Simulation summary

With PBEsol+DMFT, we obtain for Ca$_3$NbO$_4$ in #13 (cell parameters taken from Ca$_3$VO$_4$) a long-time d-shell moment in the paramagnet (maximum over sites) of 0.720 μB, a maximum short-time (τ = 0) d-shell moment of 1.777 μB and a QP mass enhancement of 2.419.

Calculations on Al$_4$SiGe$_3$O$_{14}$ in #166 with MACE-MPA-0 (machine-learned potential) yield a formation energy of -2.26 eV/atom.

Calculations on hexagonal MgB$_2$ (-1.5% [11$\bar{2}$0] uniaxial strain) with PET-OMAD-S (machine-learned potential) yield an elastic strain energy of 2.950 meV atom⁻¹ and a uniaxial tensile stress (negative in compression) of -6.473 GPa.

With r²SCAN, we obtain for LaAuZn$_3$ in #107 (cell parameters taken from SrAuZn$_3$) a mean NN distance of 2.718 Å and an average of the 16 shortest interatomic distances from the La site of 3.414 Å.

With mBJ, we obtain for NiC2N2SeS in Cm a largest atomic spin magnetic moment of 1.618 μB.

With r²SCAN, we obtain for LaAuGa$_6$ in #123 a unit-cell parameter a of 4.519 Å, a c-axis lattice parameter of 7.710 Å, a theoretical density of 7.955 g/cm³, a mean NN distance of 2.655 Å, a shortest Au–neighbor distance in the first coordination shell of 2.639 Å and a maximum distance from Au to its first-shell neighbors of 2.639 Å.

Calculations on Ir6Al2B in Fm-3m with PET-MAD-S 1.6 (machine-learned potential) yield a V/N of 13.6 Å3/atom.

Calculations on MgCd2Zn2Se5 in Imm2 with TM yield a calculated min. direct gap of 1.294 eV.

Calculations on CaMg$_6$Sc in #187 with r²SCAN yield a phonon-limited in-plane resistivity ρ$_{ab}$ at 300 K of 16.74 micro-ohm cm, a phonon contribution to the c-axis resistivity at 300 K of 19.53 micro-ohm cm, an EPC constant λ of 0.250 and an electron MFP at 300 K of 9.227 nm.

Calculations on B2 RuAl in Pm-3m with rSCAN yield an electronic density of states near the Fermi level (within about 0.2 eV) of 0.768 states/eV per atom and a mean Fermi velocity ⟨v$_F$⟩ of 5.750 10⁵ m/s.

With r2SCAN+D3(BJ), we obtain for SiSe$_2$F$_5$ in #12 a unit-cell parameter a of 13.64 Å, a lattice constant b of 3.516 Å, a c-axis lattice parameter of 5.240 Å, a theoretical density of 3.728 g/cm³, a mean NN distance of 1.842 Å and an interaxial angle β in the conventional cell of 95.02 degrees.

With DFT-LDA, we obtain for HfTiMoAu in #99 a mean Fermi velocity ⟨v$_F$⟩ of 3.889 10⁵ m/s.